First-principles data

HSE06+D3(BJ) predicts that tetragonal antiperovskite Li2HOCl (remark: doubtful) has a hole effective mass (harmonic mean over directions) of 1.282 mₑ.
r2SCAN+SOC gives Rb3K2AgBiSb (R3m) a hole effective mass (harmonic mean over directions) of 0.775 mₑ and a mixing enthalpy with respect to R-3m Rb3K2AgSb2 and R-3m Rb3K2AgBi2 of 1.406 meV atom⁻¹.
optB86b-vdW predicts that Li2TiF6 (P-31m) has a hole effective mass (harmonic mean over directions) of 2.176 mₑ.
LDA predicts that TiAs2O6Cl2 (P-3) (remark: doubtful) has a hole effective mass (harmonic mean over directions) of 3.096 mₑ.
r2SCAN predicts that Ag2TaAsO6 (P-1) has a hole effective mass (harmonic mean over directions) of 2.700 mₑ.
LDA+U predicts that Cd2Mg4S5Se (R3m) has a hole effective mass (harmonic mean over directions) of 0.571 mₑ.
r2SCAN gives LaCl2I (R-3m) a hole effective mass (harmonic mean over directions) of 1.507 mₑ.
LDA+U gives Cu3VSe3Te (R3m) a hole effective mass (harmonic mean over directions) of 0.450 mₑ, an isotropic shear modulus μ (Hill approximation) of 21.80 GPa, a VRH Young's modulus of 55.31 GPa, an elastic constant C11 of 66.00 GPa and an elastic constant C12 of 23.59 GPa.
mBJ predicts that SrPb3S4 (Cmmm) (remark: doubtful) has a hole effective mass (harmonic mean over directions) of 0.200 mₑ.
BEEF-vdW gives ordered Hf0.25Zr0.75O2 (P1) (remark: doubtful) a hole effective mass (harmonic mean over directions) of 2.658 mₑ.
PBEsol predicts that RbSrCO3F (P-6m2) (remark: doubtful) has a hole effective mass (harmonic mean over directions) of 1.854 mₑ.
TASK predicts that ScAsSe3 (P2_1/m) has a hole effective mass (harmonic mean over directions) of 0.362 mₑ.
r2SCAN predicts that Ba2CrNbO6 (Fm-3m) (remark: not the ground state; doubtful) has a hole effective mass (harmonic mean over directions) of 2.909 mₑ.
WC predicts that MgGa2Te2Se2 (C2) has a hole effective mass (harmonic mean over directions) of 0.253 mₑ and a mixing enthalpy with respect to I-4 MgGa2Te4 and I-4 MgGa2Se4 of 8.995 meV atom⁻¹.
rVV10 gives HfZr2S6 (C2/m) a hole effective mass (harmonic mean over directions) of 0.704 mₑ, an isotropic shear modulus μ (Hill approximation) of 24.82 GPa, a VRH Young's modulus of 61.51 GPa and a Voigt-Reuss-Hill Poisson ratio ν_VRH of 0.239.
PBEsol gives ordered ZnS0.25Se0.25Te0.5 (R3m) a hole effective mass (harmonic mean over directions) of 0.201 mₑ.
r2SCAN predicts that ordered Cs0.5Na0.5LiSe (P4mm) has a hole effective mass (harmonic mean over directions) of 0.968 mₑ.
SCAN predicts that CsNaS (P-6m2) has a hole effective mass (harmonic mean over directions) of 0.881 mₑ.
optB86b-vdW predicts that HfPt2S4Se2 (P-3m1) has a hole effective mass (harmonic mean over directions) of 0.817 mₑ.
rVV10 gives Hf2S4BrCl3 (P1) a hole effective mass (harmonic mean over directions) of 1.877 mₑ, an isotropic shear modulus μ (Hill approximation) of 14.29 GPa, a VRH Young's modulus of 36.51 GPa, a largest normal-mode wavenumber at the simulation cell's Brillouin-zone center of 513.7 cm-1, a mixing enthalpy with respect to P-1 HfS2Br2 and P-1 HfS2Cl2 of 1.834 meV atom⁻¹ and a Voigt-Reuss-Hill Poisson ratio ν_VRH of 0.277.
HSE06 gives BaSb2O6 (C2/m) (remark: doubtful) a hole effective mass (harmonic mean over directions) of 2.664 mₑ.
r2SCAN gives ordered PbSnSe0.5S0.5Te (Pm) (remark: doubtful) a hole effective mass (harmonic mean over directions) of 0.108 mₑ.
PBEsol+U predicts that ordered CuGa0.5Al0.5Te2 (I-4) has a hole effective mass (harmonic mean over directions) of 0.206 mₑ.
HISS predicts that Ca3La3As2PS3 (Cm) has a hole effective mass (harmonic mean over directions) of 0.625 mₑ, an isotropic shear modulus μ (Hill approximation) of 40.42 GPa, a VRH Young's modulus of 99.64 GPa, a largest normal-mode wavenumber at the simulation cell's Brillouin-zone center of 258.9 cm-1, a mixing enthalpy with respect to R3m CaLaAsS and R3m CaLaPS of 1.010 meV atom⁻¹ and a Voigt-Reuss-Hill Poisson ratio ν_VRH of 0.233.
PBEsol predicts that LaGaTe2 (Pmc2_1) has a hole effective mass (harmonic mean over directions) of 0.305 mₑ, an isotropic shear modulus μ (Hill approximation) of 34.49 GPa, a VRH Young's modulus of 85.51 GPa, a largest normal-mode wavenumber at the simulation cell's Brillouin-zone center of 184.0 cm-1, a Voigt-Reuss-Hill Poisson ratio ν_VRH of 0.240 and a v_L (polycrystal) of 3.843 km/s.
r2SCAN predicts that Ca3VO4 (Cmmm) (remark: not the ground state; doubtful) has a hole effective mass (harmonic mean over directions) of 7.108 mₑ.
BEEF-vdW gives Pd3Nb2O8 (P-1) (remark: doubtful) a hole effective mass (harmonic mean over directions) of 1.689 mₑ.
LDA gives CsLuO2 (P63/mmc) a hole effective mass (harmonic mean over directions) of 1.116 mₑ.
MS0 predicts that Al3PAsSb (Imm2) has a hole effective mass (harmonic mean over directions) of 0.291 mₑ.
mBEEF predicts that Y2HfTiN2O4 (C2) has a hole effective mass (harmonic mean over directions) of 1.122 mₑ.
LDA+U gives InBiV2O8 (I-4m2) a hole effective mass (harmonic mean over directions) of 1.258 mₑ.
r2SCAN predicts that Sr4MgSe5 (R-3m) has a hole effective mass (harmonic mean over directions) of 0.550 mₑ.